Calculated properties

| compound | space group | case | functional | remark | result |
|---|---|---|---|---|---|
| Al₅PBi₂Sb₂ | R3m | +0.8% biaxial strain in the (0001) plane | r²SCAN | - | energy difference ΔE with respect to the unstrained lattice 1.367 meV/atom; mean in-plane normal stress in the tension-positive convention 0.942 GPa |
| MgCd3Te4 | Amm2 | - | DD-RSH-CAM | - | calculated energy gap 2.16 eV |
| TiNiSi | C2/m | - | r²SCAN | - | calculated energy gap 0.00 eV |
| ZnCu₄Mg | F4̄3m | - | HSE | - | N(E) within ~0.2 eV of EF 0.319 states/eV per atom |
| Zn₂CdSn₃O₆ | P3m1 | - | r²SCAN | - | E_f -1.16 eV atom⁻¹ |
| strontium trisulfide (SrS₃) | Aea2 | - | HSE | - | E_f -1.13 eV atom⁻¹ |
| TaTl₃Te₄ | I4̄3m | - | GGA-PBEsol | doubtful | mean clamped-ion dielectric constant 11.22; n_avg (long-wavelength limit, mean over directions) 3.349 |
| Pb₂HfGeO₈ | Cmmm | - | r²SCAN | - | hole effective mass mh* harmonically averaged over directions 1.898 m_0 |
| Ge2P3N | P21 | - | optB88-vdW | - | cell volume per atom 17.5 Å^3/atom |
| Ir₃Cu | Cmmm | -1.2% uniaxial strain along [100] | LDA+SOC | - | N(E) within ~0.2 eV of EF 1.362 states/eV per atom; avg. Fermi velocity vF 3.023 10⁵ m/s |
| La3YSc2Se3S3 | Cm | - | GGA-PBEsol | without LO-TO splitting | top zone-centre optical mode 310 1/cm |
| Mo6RuAlC4 | P-6m2 | - | SCAN+rVV10 | - | N(E) within ~0.4 eV of EF 0.630 states/eV per atom |